DFT results

formula  case  functional  remark  result
a-In–Ga–Zn–O with cation ratio In:Ga:Zn = 1:2:1  Ga atom (bonded to 4 O; 3.25 Å from the defect) at an O vacancy holding two H (charge 0; as two H on metals; the missing O was bonded to 2 Ga and 1 Zn; nearest metals Ga at 1.7 Å, Zn at 2.6 Å, Ga at 2.6 Å, Ga at 3.1 Å and Ga at 3.1 Å)  r²SCAN  such values missed their lab check; a learned potential made the glass; includes a lasting rearrangement of the glass  ⁷¹Ga quadrupole coupling C_Q (eQV_zz/h) 10.8 MHz; asymmetry ηQ of the quadrupole coupling tensor 0.71
In-Ga-O in the amorphous phase (In:Ga at. ratio 1:1)  Ga atom (bonded to 4 O; 3.55 Å from the defect) at an O vacancy (charge 0; the missing O was bonded to 1 In and 2 Ga; nearest metals In at 1.5 Å, Ga at 1.8 Å, Ga at 2.5 Å, Ga at 3.0 Å and Ga at 3.6 Å)  HSE06 on r2SCAN geometries  such values missed their lab check; a learned potential made the glass  ⁷¹Ga quadrupole coupling C_Q (eQV_zz/h) 15.3 MHz
Ga-Zn-O in the amorphous phase (Ga:Zn at. ratio 1:1)  Ga atom (bonded to 4 O at 1.81 to 1.91 Å), non-defective cell, melt-quench realization 5  LAK on r2SCAN geometries  such values missed their lab check; a learned potential made the glass  ⁷¹Ga quadrupole coupling C_Q (eQV_zz/h) -17.4 MHz
Ga-Zn-O in the amorphous phase (Ga:Zn at. ratio 5:1)  Ga atom (bonded to 4 O; 3.25 Å from the defect) at interstitial H (charge -1; as a hydroxyl; nearest metals Ga at 2.3 Å, Ga at 2.4 Å, Ga at 2.4 Å, Zn at 2.7 Å and Ga at 3.1 Å)  r²SCAN  such values missed their lab check; a learned potential made the glass; metals trap two of the electrons; includes a lasting rearrangement of the glass  ⁷¹Ga quadrupole coupling C_Q (eQV_zz/h) 21.6 MHz; asymmetry ηQ of the quadrupole coupling tensor 0.30
Ga-Zn-O in the amorphous phase (Ga:Zn at. ratio 2:1)  Ga atom (bonded to 4 O; 3.94 Å from the defect) at interstitial H (charge -1; as a hydroxyl; nearest metals Ga at 2.4 Å, Zn at 2.5 Å, Zn at 2.7 Å, Ga at 3.2 Å and Ga at 3.2 Å)  HSE06 on r2SCAN geometries  such values missed their lab check; a learned potential made the glass; metals trap two of the electrons  ⁷¹Ga quadrupole coupling C_Q (eQV_zz/h) 19.0 MHz
In-Ga-O in the amorphous phase (In:Ga at. ratio 1:2)  Ga atom (bonded to 5 O; 3.50 Å from the defect) at an O vacancy (charge +2; the missing O was bonded to 1 In and 2 Ga; nearest metals Ga at 2.1 Å, Ga at 2.2 Å, In at 2.9 Å, In at 3.3 Å and Ga at 3.4 Å)  r²SCAN  such values missed their lab check; a learned potential made the glass  ⁷¹Ga quadrupole coupling C_Q (eQV_zz/h) 3.0 MHz; asymmetry ηQ of the quadrupole coupling tensor 0.73
a-Ga2O3  Ga atom (with a share of the trapped electrons; neighbours O at 1.88, 1.95 and 1.97 Å; nearest metal Ga at 2.42 Å; 1.38 Å from the defect) at an O vacancy with one H 2.1 Å away (charge -1; as H on metal; the missing O was bonded to 3 Ga; the metals nearest to the vacant site are Ga at 1.4 Å, Ga at 1.6 Å, Ga at 2.2 Å, Ga at 3.2 Å and Ga at 3.6 Å)  HSE06 on r2SCAN geometries  such values missed their lab check; a learned potential made the glass; metals trap two of the electrons  ⁷¹Ga quadrupole coupling C_Q (eQV_zz/h) -19.1 MHz; asymmetry ηQ of the quadrupole coupling tensor 0.79
Ga-Zn-O in the amorphous phase (Ga:Zn at. ratio 1:5)  Ga atom (bonded to 4 O; 3.99 Å from the defect) at an O vacancy holding two H (charge 0; as two H on metals; the missing O was bonded to 4 Zn; nearest metals Zn at 2.0 Å, Zn at 2.1 Å, Zn at 2.4 Å, Zn at 2.8 Å and Zn at 2.9 Å)  LAK on r2SCAN geometries  such values missed their lab check; a learned potential made the glass; includes a lasting rearrangement of the glass  ⁷¹Ga quadrupole coupling C_Q (eQV_zz/h) -11.2 MHz
a-In–Ga–Zn–O with cation ratio In:Ga:Zn = 2:1:2  Ga atom (bonded to 4 O; 3.62 Å from the defect) at an O vacancy with one H 2.2 Å away (charge -1; as H on metal; the missing O was bonded to 2 In and 1 Zn; the metals nearest to the vacant site are Zn at 1.7 Å, In at 2.0 Å, In at 2.4 Å, Zn at 2.9 Å and Ga at 3.5 Å)  HSE06 on r2SCAN geometries  such values missed their lab check; a learned potential made the glass; metals trap two of the electrons, and in HSE06 such forms are almost never as stable as charge +1  ⁷¹Ga quadrupole coupling C_Q (eQV_zz/h) -18.9 MHz
a-In–Ga–Zn–O with cation ratio In:Ga:Zn = 10:1:1  Ga atom (bonded to 4 O; 3.06 Å from the defect) at two interstitial H from a split H2 (charge 0; as one H on metal and a hydroxyl; the metals nearest to either H are In at 1.9 Å, In at 2.0 Å, In at 2.5 Å, In at 2.6 Å and In at 2.7 Å)  LAK on r2SCAN geometries  such values missed their lab check; a learned potential made the glass  ⁷¹Ga quadrupole coupling C_Q (eQV_zz/h) 13.7 MHz
Ga-Zn-O in the amorphous phase (Ga:Zn at. ratio 1:2)  Ga atom (bonded to 4 O; 3.76 Å from the defect) at interstitial H (charge -1; as a hydroxyl; nearest metals Zn at 2.4 Å, Zn at 2.4 Å, Zn at 2.7 Å, Zn at 2.9 Å and Ga at 3.3 Å)  HSE06 on r2SCAN geometries  such values missed their lab check; a learned potential made the glass; metals trap two of the electrons, and in HSE06 such forms are almost never as stable as charge +1; includes a lasting rearrangement of the glass  ⁷¹Ga quadrupole coupling C_Q (eQV_zz/h) 9.8 MHz
a-In–Ga–Zn–O with cation ratio In:Ga:Zn = 1:4:1  Ga atom (bonded to 5 O; 3.23 Å from the defect) at an O vacancy (charge +2; the missing O was bonded to 1 In, 1 Ga and 1 Zn; nearest metals Ga at 2.4 Å, Zn at 2.6 Å, In at 2.6 Å, Ga at 2.8 Å and Ga at 2.9 Å)  HSE06 on r2SCAN geometries  such values missed their lab check; a learned potential made the glass  ⁷¹Ga quadrupole coupling C_Q (eQV_zz/h) 12.8 MHz